| crystal | symmetry | system | method | remark | dipolar hyperfine constant T for ⁴⁷Ti (A∥ = a_iso + 2T) [MHz] |
|---|---|---|---|---|---|
| monoclinic HfO2 | P21/c | point defect Ti(i), charge -1, spin 1/2, about C1 symmetry, nucleus: Ti with 6 O at 2.05 to 2.64 Å and 3 Hf at 2.51 to 2.79 Å, part of the defect and with the most spin | HSE06 | transition-metal guests' couplings missed their lab check; the orbital term is left out, and may be large | -10.6 |
| 4H-SiC | - | point defect Ti(i), 4H polytype, charge +2, spin 1, about C3v symmetry, nucleus: Ti with 6 C at 2.09 to 2.34 Å and 6 Si at 2.22 to 2.53 Å, part of the defect and with the most spin | r2SCAN on HSE06 geometries | transition-metal guests' couplings missed their lab check; the orbital term is left out, and may be large; in a test radical the isotropic part was over 25% off the all-electron value | 3.05 |
| rutile (TiO2) | - | H(i)–H(i) center, charge +1, spin 1/2, about C1 symmetry, nucleus: Ti with 6 O at 1.99 to 2.04 Å, with the most spin | PBEsol on HSE06 geometries | hardly checked against measurements for such a metal; this charge is never the stable one; the orbital term is left out, and may be large | 6.33 |
| β-Si3N4 | - | point defect Ti(i), charge +2, spin 1, about S6 symmetry, nucleus: Ti with 6 N at 2.39 Å, part of the defect and with the most spin | HSE06 | transition-metal guests' couplings missed their lab check; the orbital term is left out, and may be large | -0.32 |
| diamond (C) | - | point defect Ti(C), charge -1, spin 1/2, about D2d symmetry, nucleus: Ti with 12 C at 1.85 to 2.58 Å, part of the defect and with the most spin | r2SCAN on HSE06 geometries | transition-metal guests' couplings missed their lab check; the orbital term is left out, and may be large; in a test radical the isotropic part was over 25% off the all-electron value | 9.96 |
| wurtzite GaN | P63mc | Ti on Ga's site, charge 0, spin 1/2, about Cs symmetry, nucleus: Ti with 4 N at 1.99 to 2.04 Å, part of the defect and with the most spin | DD-PBE0 on HSE06 geometries | transition-metal guests' couplings missed their lab check; the orbital term is left out, and may be large | 15.9 |
| c-Si | - | point defect Ti(Si), charge -1, spin 1/2, about D2d symmetry, nucleus: Ti with 4 Si at 2.50 Å, part of the defect and with the most spin | DD-PBE0 on HSE06 geometries | transition-metal guests' couplings missed their lab check; sensitive to the k-mesh; the orbital term is left out, and may be large | 7.47 |